Simulation summary

HSE06@PBE predicts that ordered CsSrCl1.5Br1.5 (P-4m2) has a calculated smallest valence-to-conduction band gap at the same k-point of 5.827 eV.
GW (G₀W₀@PBEsol) gives ordered Ga0.5Al0.5As (P3m1) a calculated smallest valence-to-conduction band gap at the same k-point of 1.741 eV.
DFT (LDA) gives HfSSe (P3m1) a calculated smallest valence-to-conduction band gap at the same k-point of 1.404 eV.
DFT-PBE predicts that ordered Cd0.625Zn0.375S0.875Se0.125 (R3m) has a calculated smallest valence-to-conduction band gap at the same k-point of 1.066 eV.
PBE0@PBE predicts that LaLuSi2O7 (C2) has a calculated smallest valence-to-conduction band gap at the same k-point of 7.521 eV.
DFT-HSE06 predicts that B2PN (P-4m2) has a calculated smallest valence-to-conduction band gap at the same k-point of 1.361 eV.
HSEsol predicts that InGa2As3 (Imm2) has a calculated smallest valence-to-conduction band gap at the same k-point of 0.832 eV.
DFT-HSE06 gives Li7Ag2N3 (R-3m) a calculated smallest valence-to-conduction band gap at the same k-point of 2.171 eV.
PBE0 predicts that Sr2SnTiO6 (Pmm2) has a calculated smallest valence-to-conduction band gap at the same k-point of 4.928 eV.
HSE06@PBE gives Ge3Si3N8 (P-6) (-0.75% biaxial strain in the (0001) plane) a calculated smallest valence-to-conduction band gap at the same k-point of 4.745 eV.
GLLB-SC predicts that Al3B5N8 (Cm) (+1% uniaxial strain along [100]) has a calculated smallest valence-to-conduction band gap at the same k-point of 5.609 eV.
DFT-HSE06 predicts that ordered In0.5Ga0.5S0.25Se0.75 (P3m1) has a calculated smallest valence-to-conduction band gap at the same k-point of 1.395 eV.
SCAN predicts that CuSn2SbBr8 (P4mm) has a calculated smallest valence-to-conduction band gap at the same k-point of 0.499 eV.
GLLB-SC gives a 2D sheet of ordered GaTe0.5Se0.5 (uniaxial strain εyy = +1%, y in-plane and ⊥ shortest lattice vector) a calculated smallest valence-to-conduction band gap at the same k-point of 2.103 eV.
PBEsol+D3 gives Bi2OTe2 (P4/nmm) a calculated smallest valence-to-conduction band gap at the same k-point of 0.689 eV.
DFT (LDA) predicts that SbI3 (P-31m) has a calculated smallest valence-to-conduction band gap at the same k-point of 1.655 eV. As measured, SbI3 (R-3) has a band gap of 2.3 eV.